First-principles data

- silicon dangling bond back-bonded to three oxygen atoms near the interface of SiO$_2$ with Si$_{0.5}$Ge$_{0.5}$(001) coherently strained to Si, 3.6 Å into the amorphous SiO2 from interface 2, total charge 0, reaction: Si-H + H2O → Si-OH + H2: r2SCAN+rVV10 (remark: one path at one site in one model; an end point may not be fully relaxed; not checked against measurements) relative energy of the initial configuration (zero: neutral passivated defect alone + gaseous H$_2$O) -0.47 eV, relative energy of the transition structure (zero: neutral passivated defect alone + gaseous H$_2$O) 1.03 eV
- Ga dangling bond back-bonded to three As atoms near the Al$_2$O$_3$/In$_{0.5}$Ga$_{0.5}$As(110) interface, 1.2 Å into the In0.5Ga0.5As from interface 1, the upper (110) face of In0.5Ga0.5As against Al2O3, total charge 0, reaction: Ga-H + H2O → Ga-OH + H2: DFT-HSE06 (remark: one path at one site in one model; not checked against measurements) relative energy of the initial configuration (zero: neutral passivated defect alone + gaseous H$_2$O) -0.32 eV, relative energy of the transition structure (zero: neutral passivated defect alone + gaseous H$_2$O) 0.56 eV
- a Ga dangling bond (backed by three N) near the interface of SiO2 on the polar faces of Al0.25Ga0.75N, 0.6 Å into the Al0.25Ga0.75N from interface 1, the metal face, (0001), of Al0.25Ga0.75N against SiO2, total charge 0, reaction: among the atoms of Ga-Cl + H2O, a step that breaks Al-Cl and forms Al-O: RPBE (remark: one path at one site in one model; may include a change elsewhere in the stack; the reactants have a lower arrangement; not checked against measurements) relative energy of the initial configuration (zero: neutral passivated defect alone + gaseous H$_2$O) 0.74 eV
- an As dangling bond (backed by two Ga) near the interface of Al2O3 on As-terminated GaAs(001), 0.7 Å into the GaAs from interface 1, the upper As-terminated (001) face of GaAs against Al2O3, total charge 0, reaction: among the atoms of As-H + H2O, a step that breaks As-H and O-H and forms As-As, Al-O and H-H: DFT-r2SCAN (remark: one path at one site in one model; not checked against measurements) relative energy of the initial configuration (zero: neutral passivated defect alone + gaseous H$_2$O) -0.45 eV, E$_{final}$ − [E(isolated neutral passivated site) + E(H$_2$O, gas)] -1.11 eV